DFT results

Within PBEsol ΔSCF on r2SCAN+rVV10 geometries, a surface O atom (bonded to 2 H and Zn; donating an H bond to O; 0.6 Å above the adsorbate-free surface's top heavy atom) beside reacted trisilylamine (split into H8NSi3 (on O and Zn) and H (on Zn)) on hydroxylated wurtzite ZnO(0001) (5.6 bridging OH/nm²) (coverage 0.92 per nm²) (remark: its lab check passed, but had no case like this; the slab has an unscreened polarization field; the slab's own field lowers the top's lines by roughly 0.2 eV against the substrate's; other products may be lower) is found to have a binding energy Eb of the oxygen 1s level with respect to the vacuum level of the surface without adsorbates (calibrated to one measured line) of 536.47 eV and an oxygen 1s core-electron binding energy shift (ΔCEBE) from the same level in the substrate of 2.95 eV.
A surface O atom (bonded to 2 Hf, and to C of the adsorbate; 0.1 Å below the adsorbate-free surface's top heavy atom) beside reacted hexafluorobutadiene (split into C4F5 (on Hf and O) and F (on Hf)) on monoclinic HfO₂ with a fluorinated (001) face carrying bridging fluorine at an areal density of 7.6 nm⁻² (coverage 0.95 per nm²) was studied in r2SCAN ΔSCF on r2SCAN+rVV10 geometries (remark: its lab check passed, but had no case like this; one of several forms of this termination; the surface is metastable, as it has a lower form; other products may be lower), where its binding energy Eb of the oxygen 1s level with respect to the vacuum level of the surface without adsorbates (calibrated to one measured line) equals 538.26 eV, its oxygen 1s core-electron binding energy shift (ΔCEBE) from the same level in the substrate equals 1.82 eV, its O 1s core-level shift excluding final-state screening, relative to the same line of the substrate equals 1.10 eV and its final-state contribution to the O 1s core-level shift relative to the substrate peak equals 0.72 eV.
Within PBEsol ΔSCF on r2SCAN+rVV10 geometries, a surface O atom (bonded to 2 Zr, and to Ta of the adsorbate; 0.1 Å above the adsorbate-free surface's top heavy atom) beside intact adsorbed TaCl5 on bare monoclinic ZrO2(-111) (coverage 0.75 per nm²) (remark: its lab check passed, but had no case like this) is found to have a binding energy Eb of the oxygen 1s level with respect to the vacuum level of the surface without adsorbates (calibrated to one measured line) of 535.90 eV and an oxygen 1s core-electron binding energy shift (ΔCEBE) from the same level in the substrate of 0.56 eV.
Within HSE06 ΔSCF on r2SCAN+rVV10 geometries, a surface O atom (bonded to H and 2 Ti; level with the adsorbate-free surface's top heavy atom) beside reacted HCOOH (split into CHO2 (on Ti) and H (on O)) on bare rutile TiO2(110) (coverage 0.87 per nm²) (remark: other products may be lower) is found to have a binding energy Eb of the oxygen 1s level with respect to the vacuum level of the surface without adsorbates (calibrated to one measured line) of 537.41 eV and an oxygen 1s core-electron binding energy shift (ΔCEBE) from the same level in the substrate of 1.27 eV.
Within PBEsol ΔSCF on r2SCAN+rVV10 geometries, a surface O atom (bonded to Ga, and to Ta of the adsorbate; 1.0 Å above the adsorbate-free surface's top heavy atom) beside reacted TaCl5 (split into Cl4Ta (on Ga and O) and Cl (on Ga)) on clean β-Ga₂O₃(010) surface (coverage 0.73 per nm²) (remark: its lab check passed, but had no case like this; the surface is metastable, as it has a lower form; other products may be lower) is found to have a binding energy Eb of the oxygen 1s level with respect to the vacuum level of the surface without adsorbates (calibrated to one measured line) of 537.27 eV and an oxygen 1s core-electron binding energy shift (ΔCEBE) from the same level in the substrate of 0.85 eV.
Within r2SCAN ΔSCF on r2SCAN+rVV10 geometries, a surface O atom (bonded to H and 2 Al; donating an H bond to O; 3.4 Å below the adsorbate-free surface's top heavy atom) beside intact adsorbed Hf(MeCp)2Me(OMe) on non-crystalline Al₂O₃ carrying 7.2 OH per nm² of surface (coverage 0.45 per nm²) (remark: its lab check passed, but had no case like this; one small patch, and a learned potential made the glass; the surface is metastable, as it has a lower form; a bond of the surface opens) is found to have a binding energy Eb of the oxygen 1s level with respect to the vacuum level of the surface without adsorbates (calibrated to one measured line) of 536.81 eV, an oxygen 1s core-electron binding energy shift (ΔCEBE) from the same level in the substrate of 0.78 eV, an O 1s core-level shift excluding final-state screening, relative to the same line of the substrate of 0.38 eV and a final-state contribution to the O 1s core-level shift relative to the substrate peak of 0.40 eV.
Within HSE06 ΔSCF on r2SCAN+rVV10 geometries, an O atom (bonded to C and Ti; one of 2 alike) of intact adsorbed Ti(OiPr)4 on clean β-Si₃N₄(0001) surface (coverage 0.67 per nm²) (remark: its lab check passed, but had no case like this; the surface is metastable, as it has a lower form) is found to have a binding energy Eb of the oxygen 1s level with respect to the vacuum level of the surface without adsorbates (calibrated to one measured line) of 537.05 eV.
An O atom (in H5O3Si2; bonded to O and Si; accepting an H bond from O) of the adsorbed product of the step O-SiH2(SiH3)* + O3 → O-SiH(SiH3)(OOOH)* (earlier: Si3H8 binds at O-H and loses SiH3 as SiH4) on (101) surface of α-cristobalite SiO₂ with a single-silanol density of 4.9 nm⁻² (coverage 0.61 per nm²) was studied in r2SCAN ΔSCF on r2SCAN+rVV10 geometries (remark: its lab check passed, but had no case like this; the product may have lower forms; less sure, as electrons probably drifted into a level that the hole pulls down), where its binding energy Eb of the oxygen 1s level with respect to the vacuum level of the surface without adsorbates (calibrated to one measured line) equals 538.48 eV, its oxygen 1s core-electron binding energy shift (ΔCEBE) from the same level in the substrate equals 0.51 eV and its final-state contribution to the O 1s core-level shift relative to the substrate peak equals -0.64 eV.